First-principles data

[DFT (r2SCAN)] La2Ca3Ge3 [P63/mcm]: formation energy = -0.79 eV per atom
[r2SCAN+rVV10] vanadium(IV) fluoride [Pmna]: calculated least direct gap = 1.53 eV
[r2SCAN+rVV10] ScSi2O5(OH) [P-1]: magnetic moment = 0.00 μB per atom
[r2SCAN+rVV10] InBiGe3Te5 [R3m]: magnetic moment = 0.00 μB per atom
[DFT (r2SCAN)] calcite lutetium orthoborate: bulk modulus = 160 GPa
[PBEsol with the coupling to phonons] La3Te2I2 [R-3m]: Sommerfeld coefficient γ = 18.88 mJ/(mol K²)
[r2SCAN+rVV10] Cs5S2Cl [Pna21]: volume = 39.6 Å³ per atom
[hybrid DFT (HSE06)] lithium zinc orthogermanate [Pc]: calculated band gap = 5.09 eV
[DFT (r2SCAN)] BaThSe3 [Pnma]: formation energy = -2.21 eV per atom
[PBEsol, quasi-harmonic to first order] Sc2Al [P63/mmc]: mean linear thermal expansion at 300 K by PBEsol = 11.0 10⁻⁶/K, mean linear thermal expansion from 300 to 1000 K by PBEsol = 11.7 10⁻⁶/K, mean Grüneisen parameter at 300 K by PBEsol = 1.24, thermal pressure coefficient at 300 K by PBEsol = 2.38 MPa/K
[DFT (r2SCAN)] BeRh3Ca2 [P63/mmc]: magnetic moment = 0.00 μB per atom
[DFT (PBE)] RuO5P [C2/c]: largest atomic moment = 0.88 μB, magnetisation = 0.00 T, lead of parallel spins over the best other order = -60 meV per magnetic atom
[DFT (PBE)] Ir3La7 [P63mc]: formation energy = -0.57 eV per atom
[DFT (PBE)] magnesium fluorozirconate [Fm-3m]: formation energy = -3.69 eV per atom
[hybrid DFT (HSE06)] BeCN2 [I-4m2]: calculated least direct gap = 5.61 eV, density = 2.15 g/cm³
[DFT (r2SCAN)] MnLa3O3NTe [P4/nmm]: volume = 19.5 Å³ per atom
[DFT (r2SCAN)] SnMn2V5 [I4/mmm]: largest atomic moment = 3.25 μB, magnetisation = 0.05 T, size of the spin polarisation at Fermi level = 27 %
[DFT (r2SCAN)] GaIrMnV [Imm2]: volume = 13.8 Å³ per atom
[DFT (r2SCAN)] LiCa2Mg [P4/mmm]: calculated band gap = 0.00 eV
[DFT (r2SCAN)] GaLi [P63/mmc]: bulk modulus = 45 GPa
[DFT (r2SCAN)] ordered NiSn0.2Ge0.2Si0.6 [Cmc21]: calculated band gap = 0.00 eV
[DFT (r2SCAN)] Cs3Fe4P4O16 [P1] (remark: the magnetic order is undecided): magnetic moment = 0.63 μB per atom
[DFT (r2SCAN)] KPt3AlO8 [R-3m]: formation energy = -1.32 eV per atom
[DFT (r2SCAN)] Cu2CaTe2 [P-3m1]: density = 5.89 g/cm³, energy above competing phases = 75 meV/atom, cohesive energy = 3.61 eV/atom
[hybrid DFT (HSE06)] HfBeO3 [Pnma]: magnetic moment = 0.00 μB per atom
[an optimally tuned hybrid] AlBeF5 [I-4]: calculated band gap = 14.70 eV
[r2SCAN+rVV10] Rb2PdI4 [P4/mmm]: density = 4.24 g/cm³, energy above competing phases = 20 meV/atom, cohesive energy = 2.78 eV/atom
[DFT (r2SCAN)] NiCuKF6 [P4/nmm] (remark: the magnetic order is undecided): magnetic moment = 0.00 μB per atom
[DFT (PBE)] PtTiSi [Pnma]: bulk modulus = 190 GPa
[r2SCAN+rVV10] Si2O3(OH)2·2H2O [Fdd2]: magnetic moment = 0.00 μB per atom
[PBEsol, harmonic] Fe2La2Na2Cl3 [P-3m1]: lowest optical phonon at Γ (negative if imaginary) by PBEsol = 48 cm⁻¹, highest phonon at Γ without the LO shift by PBEsol = 267 cm⁻¹, lowest phonon among the waves that double the cell (negative if imaginary) by PBEsol = 19 cm⁻¹, most imaginary phonon (negative, or 0 if there is none) by PBEsol = 0 cm⁻¹, top of the phonon spectrum by PBEsol = 267 cm⁻¹, mean phonon frequency by PBEsol = 134 cm⁻¹
[PBE force theorem] Co5H [P-1], transition: Curie: Curie-Weiss temperature by the force theorem = 1539 K, magnon bandwidth by the force theorem = 698 meV, spin-wave stiffness by the force theorem = 711 meV Å²